Formula; System; Theory; Remark; Result
amorphous GeSe; reaction Ge-Ge + HCl → Ge-Cl + H-Ge of one molecule with one Ge-Ge bond, lowest found in a search over such bonds; r²SCAN+rVV10; "barely checked against measurements; a learned potential made the glass; probably about 0.2 eV too low, to judge by coupled cluster on molecules; the molecule may have easier ways to react; the attacked bond doesn't fully break"; saddle-point energy (isolated molecule + pristine glass taken as zero) 0.70 eV
a-SiO₂ with a low mass density; reaction Si-O + NH3 → Si-NH2 + H-O of one molecule with one Si-O bond, lowest value found among bonds of this type; r²SCAN on r²SCAN+rVV10 geometries; "barely checked against measurements; the glass is a bond-switching model; probably about 0.2 eV too low, to judge by coupled cluster on molecules"; saddle-point energy (isolated molecule + pristine glass taken as zero) 0.76 eV
β-Si₃N₄(0001) slab capped with 6.0 NH₂/nm² and 6.0 NH/nm²; etch step (*N)2(*NH)SiH + HCl(g) → (*N)2(*NH)SiCl + H2(g) (HCl replacing H), cell area 1.50 nm²; HSE06-D3(BJ)//r²SCAN+rVV10; "r2SCAN+rVV10 missed its lab check on barriers; a higher saddle may lie on the way"; "transition state energy ETS referenced to the free reactants 0.85 eV; E(TS) − E(adsorbed products) 1.93 eV"
GeSe₂ (amorphous); reaction Ge-Se + NH3 → Ge-NH2 + H-Se of one molecule with one Ge-Se bond, representative scissile bond of 2.38 Å, attacked Ge center 4-fold coordinated by Se, departing Se 2-fold by Ge with a bond angle of 80°; rev-vdW-DF2 on r²SCAN+rVV10 geometries; "barely checked against measurements; a learned potential made the glass; probably about 0.2 eV too low, to judge by coupled cluster on molecules; a higher saddle may lie on the way"; "saddle-point energy (isolated molecule + pristine glass taken as zero) 0.99 eV; reaction barrier measured from the molecule's most stable state beside the bond 1.50 eV"
Hf₂Si₂O₅N₂ (amorphous); reaction Si-N + HCl → Si-Cl + H-N of one molecule with one Si-N bond, one bond picked for low TS energy, r = 1.7 Å, attacked Si coordination: 3 O + 1 N, leaving N coordination: 2 Si + 2 Hf (88°, 121°, 142° to the bond); r²SCAN+rVV10; "barely checked against measurements; a learned potential made the glass; probably about 0.2 eV too low, to judge by coupled cluster on molecules; the search is unsure in glasses with a metal; the highest of 2 saddles; the attacked bond doesn't fully break"; saddle-point energy (isolated molecule + pristine glass taken as zero) 0.76 eV
Si₄₀O₄₀N₁₈C₁₀H₁₄ model of amorphous SiOCN with 11 at.% hydrogen; reaction Si-O + HCl → Si-Cl + H-O of one molecule with one Si-O bond, at one 1.63 Å bond selected for low transition-state and product energies, attacked Si coordinated by 4 O, leaving O by 2 Si, Si–O–Si angle 144°; r²SCAN on r²SCAN+rVV10 geometries; "barely checked against measurements; the glass is a bond-switching model; probably about 0.2 eV too low, to judge by coupled cluster on molecules"; "saddle-point energy (isolated molecule + pristine glass taken as zero) 0.65 eV; reaction barrier measured from the molecule's most stable state beside the bond 0.93 eV"
Zn₂SiO₄ (amorphous); reaction Zn-O + HF → Zn-F + H-O of one molecule with one Zn-O bond, one typical reaction site, bond length 2.05 Å, first shell of the attacked Zn: 4 O, of the leaving O: 1 Si and 2 Zn at 104° and 116° to the bond; r²SCAN on r²SCAN+rVV10 geometries; "barely checked against measurements; a learned potential made the glass; other bonds change too; probably about 0.2 eV too low, to judge by coupled cluster on molecules; the search is unsure in glasses with a metal"; "saddle-point energy (isolated molecule + pristine glass taken as zero) 0.98 eV; reaction barrier measured from the molecule's most stable state beside the bond 1.11 eV"
NH₂/OH/NH-terminated a-Si₂N₂O (1.7, 3.4 and 3.4 groups/nm², respectively); etch step (*N)(*O)2Si(NH2) + HCl(g) → (*N)(*O)SiCl(NH2) + *OH (HCl breaking the Si-O back bond), at the silicon atom that originally has 1.63 and 1.64 Å Si-O bonds and 1.71 and 1.72 Å Si-N bonds, losing the 1.63 Å bond, 1.18 nm² per cell; RPBE//r²SCAN+rVV10; "r2SCAN+rVV10 missed its lab check on barriers; a higher saddle may lie on the way; its edge-sharing tetrahedra may be unusually reactive; one patch of a glass that a learned potential made; one site of one small amorphous model; the saddle covers only a later part of the step; the surface is metastable, as it has a lower form"; transition state energy ETS referenced to the free reactants 1.00 eV
GeO₂ (amorphous); reaction Ge-O + CH3OH → Ge-OCH3 + H-O of one molecule with one Ge-O bond, representative scissile bond of 1.76 Å, attacked Ge center 4-fold coordinated by O, departing O 2-fold by Ge with a bond angle of 126°; PBE0-D3(BJ) on r²SCAN+rVV10 geometries; "barely checked against measurements; a learned potential made the glass; probably about 0.2 eV too low, to judge by coupled cluster on molecules; the attacked bond doesn't fully break"; "saddle-point energy (isolated molecule + pristine glass taken as zero) 1.07 eV; reaction barrier measured from the molecule's most stable state beside the bond 1.58 eV"
InGaZnO₄ (amorphous); reaction In-O + NH3 → In-NH2 + H-O of one molecule with one In-O bond, a single bond of length 2.12 Å selected for low TS energy, target In bound to 6 O, departing O bound to 1 Zn plus 2 In at 116° and 138° from the bond; r²SCAN on r²SCAN+rVV10 geometries; "barely checked against measurements; a learned potential made the glass; other bonds change too; probably about 0.2 eV too low, to judge by coupled cluster on molecules; the search is unsure in glasses with a metal"; saddle-point energy (isolated molecule + pristine glass taken as zero) 1.02 eV
GeS₂ (amorphous); reaction S-S + HBr → S-Br + H-S of one molecule with one S-S bond, mean value for 3 representative bonds; PBE0-D3(BJ) on r²SCAN+rVV10 geometries; "barely checked against measurements; a learned potential made the glass; probably about 0.2 eV too low, to judge by coupled cluster on molecules; many such bonds gave no path; at some sites a higher saddle may lie on the way"; "saddle-point energy (isolated molecule + pristine glass taken as zero) 1.39 eV; reaction barrier measured from the molecule's most stable state beside the bond 1.78 eV"
SrTiO₃ (amorphous); reaction Ti-O + H2 → Ti-H + H-O of one molecule with one Ti-O bond, at one 1.84 Å bond picked for a low product, with the attacked Ti bonded to 5 O, and the leaving O to 1 Ti and 4 Sr at angles of 89°, 95°, 105° and 159° to the bond; PBE0-D3(BJ) on r²SCAN+rVV10 geometries; "barely checked against measurements; a learned potential made the glass; other bonds change too; probably about 0.2 eV too low, to judge by coupled cluster on molecules; the search is unsure in glasses with a metal; reducing the cations instead may be far more favourable; the attacked bond doesn't fully break"; saddle-point energy (isolated molecule + pristine glass taken as zero) 1.09 eV
Si(100)-(2×1), with one H on each dimer atom; "etch step (*Si)SiCl3 + Cl(g) → *Si• + SiCl4(g) (Cl• breaking the last Si-Si back bond; once the site has reacted with 2 HCl), 1.18 nm² cell"; RPBE//r²SCAN+rVV10; "r2SCAN+rVV10 missed its lab check on barriers; a barrierless path may exist; semilocal DFT tends to lower or remove radicals' barriers; the path was followed in a higher electronic state; without the halogen atom's spin-orbit coupling"; apparent activation barrier relative to the separated reactants 0.14 eV
amorphous SiC:H with a hydrogen content of 42 at.% (simulation cell Si₄₀C₄₄H₆₀); reaction Si-Si + H2S → Si-SH + H-Si of one molecule with one Si-Si bond, local environment of one typical 2.31 Å bond: 1 H, 2 C and 1 Si around the attacked Si, 2 C and 2 Si around the departing Si, with angles of 103°, 113° and 114° to the bond at the latter; r²SCAN+rVV10; "barely checked against measurements; the glass is a bond-switching model; other bonds change too; probably about 0.2 eV too low, to judge by coupled cluster on molecules"; "saddle-point energy (isolated molecule + pristine glass taken as zero) 2.48 eV; reaction barrier measured from the molecule's most stable state beside the bond 2.19 eV"
hydrogenated amorphous silicon (a-Si:H) containing 10% hydrogen (H₁₂Si₁₀₈ supercell); reaction Si-Si + HBr → Si-Br + H-Si of one molecule with one Si-Si bond, lowest value found among bonds of this type; rev-vdW-DF2 on r²SCAN+rVV10 geometries; "barely checked against measurements; a learned potential made the glass; some cells of the glass have a lower form; probably about 0.2 eV too low, to judge by coupled cluster on molecules; the molecule may have easier ways to react; the attacked bond doesn't fully break"; saddle-point energy (isolated molecule + pristine glass taken as zero) -0.25 eV
organosilicate glass (SiCOH) with CH2 as a quarter of its bridges (modelled as Si32C16O48H32); reaction Si-C + CH3OH → Si-OCH3 + H-C of one molecule with one Si-C bond, at one 1.86 Å bond picked for a low transition state, with the attacked Si bonded to 3 O and 1 C, and the leaving C to 2 H and 2 Si at angles of 108°, 111° and 114° to the bond; PBE0-D3(BJ) on r²SCAN+rVV10 geometries; "barely checked against measurements; the glass is a bond-switching model; probably about 0.2 eV too low, to judge by coupled cluster on molecules"; "saddle-point energy (isolated molecule + pristine glass taken as zero) 1.60 eV; reaction barrier measured from the molecule's most stable state beside the bond 2.03 eV"
TiO₂ (amorphous); reaction Ti-O + H2S → Ti-SH + H-O of one molecule with one Ti-O bond, single 1.88 Å bond picked for low TS energy, attacked Ti 6-fold coordinated by O, leaving O 3-fold coordinated by Ti with its other bonds at 94° and 131° to this one; rev-vdW-DF2 on r²SCAN+rVV10 geometries; "barely checked against measurements; a learned potential made the glass; other bonds change too; probably about 0.2 eV too low, to judge by coupled cluster on molecules; the search is unsure in glasses with a metal; the attacked bond doesn't fully break; includes a lasting rearrangement of the glass; a higher saddle may lie on the way"; saddle-point energy (isolated molecule + pristine glass taken as zero) 0.86 eV
amorphous As2Se3; reaction As-Se + HF → As-F + H-Se of one molecule with one As-Se bond, mean over 3 typical bonds; rev-vdW-DF2 on r²SCAN+rVV10 geometries; "barely checked against measurements; a learned potential made the glass; probably about 0.2 eV too low, to judge by coupled cluster on molecules; at some sites a higher saddle may lie on the way"; "saddle-point energy (isolated molecule + pristine glass taken as zero) 0.88 eV; reaction barrier measured from the molecule's most stable state beside the bond 1.22 eV"
Na₂Si₂O₅ (amorphous); reaction Na-O + NH3 → Na-NH2 + H-O of one molecule with one Na-O bond, mean value for 3 representative bonds; PBE0-D3(BJ) on r²SCAN+rVV10 geometries; "barely checked against measurements; a learned potential made the glass; probably about 0.2 eV too low, to judge by coupled cluster on molecules; the search is unsure in glasses with a metal; many such bonds gave no path; at some sites the attacked bond doesn't fully break; a higher saddle may lie on the way; at some sites it includes a lasting rearrangement of the glass"; saddle-point energy (isolated molecule + pristine glass taken as zero) 1.73 eV
hydroxylated m-HfO₂(1̄11), OH_t = 2.3 nm⁻² and OH_br = 2.3 nm⁻² (t = terminal, br = bridging); reaction Co(CO)3(NO) → Co(CO)2(NO)* + CO (neutral ligand's displacement), 1.31 nm² supercell; HSE06-D3(BJ)//r²SCAN+rVV10; "not checked against measurements; a higher saddle may lie on the way; its electronic state is in doubt"; "relative energy of the transition state (zero = separated reactants) 0.00 eV; reverse activation barrier measured from the adsorbed final state 0.20 eV"
amorphous sp²-bonded BN; reaction B-N + HBr → B-Br + H-N of one molecule with one B-N bond, mean over 2 typical bonds; PBE0-D3(BJ) on r²SCAN+rVV10 geometries; "barely checked against measurements; the glass is a bond-switching model; probably about 0.2 eV too low, to judge by coupled cluster on molecules; many such bonds gave no path; the molecule may have easier ways to react"; "saddle-point energy (isolated molecule + pristine glass taken as zero) 2.51 eV; reaction barrier measured from the molecule's most stable state beside the bond 2.35 eV"
La₂Si₂O₇ (amorphous); reaction La-O + H2 → La-H + H-O of one molecule with one La-O bond, one typical reaction site, bond length 2.43 Å, first shell of the attacked La: 8 O, of the leaving O: 1 Si and 2 La at 108° and 157° to the bond; r²SCAN on r²SCAN+rVV10 geometries; "barely checked against measurements; a learned potential made the glass; other bonds change too; probably about 0.2 eV too low, to judge by coupled cluster on molecules; the search is unsure in glasses with a metal; the attacked bond doesn't fully break"; saddle-point energy (isolated molecule + pristine glass taken as zero) 1.84 eV
F-terminated m-ZrO₂(1̄11) (18.0 F nm⁻²); "ligand transfer F* + TiCl4 → Cl* + TiFCl3, which hands Cl to a top Zr atom (originally bonded to 5 F and 3 O; already with 2 Cl in place of as many F), 1.33 nm² supercell"; HSE06-D3(BJ)//r²SCAN+rVV10; "r2SCAN+rVV10 missed its lab check on barriers; a lower path may exist; other bonds change too; the products lie above the transition state; the saddle covers only part of the step; the starting surface has a lower form; the surface is metastable, as it has a lower form"; apparent activation barrier relative to the separated reactants -0.51 eV
amorphous Al3O3N; reaction Al-N + NH3 → Al-NH2 + H-N of one molecule with one Al-N bond, at one 1.88 Å bond picked for a low transition state and for a low product, with the attacked Al bonded to 4 O and 1 N, and the leaving N to 4 Al at angles of 89°, 109° and 110° to the bond; r²SCAN+rVV10; "barely checked against measurements; a learned potential made the glass; other bonds change too; probably about 0.2 eV too low, to judge by coupled cluster on molecules; the search is unsure in glasses with a metal; the attacked bond doesn't fully break"; saddle-point energy (isolated molecule + pristine glass taken as zero) 1.25 eV
porous OSG low-k dielectric (SiCOH) with Si:CH3 = 3:2 (represented by Si₂₇C₁₈O₄₅H₅₄); reaction Si-O + H2S → Si-SH + H-O of one molecule with one Si-O bond, mean value for 3 representative bonds; rev-vdW-DF2 on r²SCAN+rVV10 geometries; "barely checked against measurements; the glass is a bond-switching model; probably about 0.2 eV too low, to judge by coupled cluster on molecules"; "saddle-point energy (isolated molecule + pristine glass taken as zero) 1.76 eV; reaction barrier measured from the molecule's most stable state beside the bond 2.11 eV"
amorphous Si₄₀O₇₀ cell representing SiOₓ at x = 1.75; reaction Si-Si + HCl → Si-Cl + H-Si of one molecule with one Si-Si bond, at a 2.38 Å bond chosen as representative, where the Si under attack is bound to 3 O and 1 Si and the departing Si to 3 O and 1 Si, the latter's back bonds at 107°, 108° and 118° to the bond; r²SCAN+rVV10; "barely checked against measurements; the glass is a bond-switching model; other bonds change too; probably about 0.2 eV too low, to judge by coupled cluster on molecules"; "saddle-point energy (isolated molecule + pristine glass taken as zero) 1.44 eV; reaction barrier measured from the molecule's most stable state beside the bond 1.56 eV"
OSG (SiCOH) with one methyl group per three Si atoms (modeled as Si₃₀C₁₀O₅₅H₃₀); reaction Si-CH3 + CH3OH → Si-OCH3 + CH4 of one molecule with one Si-CH3 bond, at one typical 1.83 Å bond, attacked Si bonded to O at 1.61, 1.63, 1.65 Å and C at 1.83 Å, leaving C bonded to 3 H and 1 Si at 110°, 111° and 112° to the bond; r²SCAN on r²SCAN+rVV10 geometries; "barely checked against measurements; the glass is a bond-switching model; probably about 0.2 eV too low, to judge by coupled cluster on molecules"; "saddle-point energy (isolated molecule + pristine glass taken as zero) 1.94 eV; reaction barrier measured from the molecule's most stable state beside the bond 2.16 eV"
a-SiOC (9 at.% C, H-free, Si₄₂C₁₀O₆₄ supercell); reaction Si-O + CH3OH → Si-OCH3 + H-O of one molecule with one Si-O bond, representative scissile bond of 1.63 Å, attacked Si center 4-fold coordinated by O, departing O 2-fold by Si with a bond angle of 134°; rev-vdW-DF2 on r²SCAN+rVV10 geometries; "barely checked against measurements; the glass is a bond-switching model; probably about 0.2 eV too low, to judge by coupled cluster on molecules"; "saddle-point energy (isolated molecule + pristine glass taken as zero) 1.38 eV; reaction barrier measured from the molecule's most stable state beside the bond 1.96 eV"
amorphous Ta2O5; reaction Ta-O + CH3OH → Ta-OCH3 + H-O of one molecule with one Ta-O bond, at one 1.84 Å bond picked as typical, with the attacked Ta bonded to 6 O, and the leaving O to 2 Ta at an angle of 145° to the bond; rev-vdW-DF2 on r²SCAN+rVV10 geometries; "barely checked against measurements; a learned potential made the glass; other bonds change too; probably about 0.2 eV too low, to judge by coupled cluster on molecules; the search is unsure in glasses with a metal; the attacked bond doesn't fully break; includes a lasting rearrangement of the glass; a higher saddle may lie on the way; the search may have missed a lower form"; saddle-point energy (isolated molecule + pristine glass taken as zero) 1.94 eV